Simulation summary

HSE06 predicts that a (0001)-oriented surface of barium manganese nitride Ba₃MnN₃ (P6₃/m) (13.6 Å slab) has a near-Fermi-level density of states (DOS, window half-width ≈ 0.2 eV) of 0.236 states/eV per atom, a spin polarisation in the vicinity of the Fermi level of 91.72 % and a maximum local spin moment of 1.822 Bohr magnetons.
HSE06 predicts that a (110)-oriented surface of RuIrCuAl intermetallic (P4mm) (4.0 Å slab) has a calculated bandgap of 0.00 eV.
r2SCAN predicts that a (100)-oriented surface of Ti₅WZn₂ intermetallic (I4/mmm) (6.8 Å slab) has a ⟨d_NN⟩ of 2.671 Å, a separation of the film's two opposite outermost atomic planes of 4.626 Å and a minimum nearest-neighbour distance of 2.595 Å.
HISS predicts that NbSiSb (P4/nmm) has a near-Fermi-level density of states (DOS, window half-width ≈ 0.2 eV) of 0.118 states/eV per atom.
PET-OMAD-S (machine-learned potential) gives WSiGe (Amm2) a heat of formation of -0.01 eV/atom.
HSE06 predicts that a sulfur substitutional on oxygen (SO) in CaBiO₂I (Cmcm) (site fraction 1/12) has a calculated largest eigenvalue gap in the neighborhood of the Fermi level of 3.667 eV and a calculated E_gap (HOMO-LUMO) of 3.667 eV.
PBEsol gives a neutral missing copper atom (VCu) (site 1 of 3) in copper indium aluminum oxide Cu₂InAlO₄ (C2/m) (relative to the pure elements, supercell of 32 atoms) an E_f of 1.13 eV.
BLYP predicts that a nitrogen substitutional on carbon (NC) in dimolybdenum carbide (Pbcn) (site fraction 1/8) has a near-Fermi-level density of states (DOS, window half-width ≈ 0.4 eV) of 0.616 states/eV per atom.
r2SCAN predicts that a film, in (110) orientation, of yttrium disilicide (thickness ~8 Å, Sc replacing the outermost Y atoms) has a near-Fermi-level density of states (DOS, window half-width ≈ 0.2 eV) of 0.412 states/eV per atom.
EAM (force field) gives CoPdPt2Cu10 (Pm) a cell volume per atom of 12.3 Å³ per atom.
HSE06 gives a tellurium substitutional on phosphorus (TeP) (site 3 of 7) in Ga₆Al₂NP₇ (R3m) (site fraction 1/21) a calculated E_gap (HOMO-LUMO) of 0.000 eV.
PBEsol gives a nitrogen substitutional on oxygen (NO) (3-fold site) in hafnium titanium oxide Hf₃TiO₈ (P4̄3m) (site fraction 1/16) (remark: doubtful) a calculated largest eigenvalue gap in the neighborhood of the Fermi level of 2.038 eV.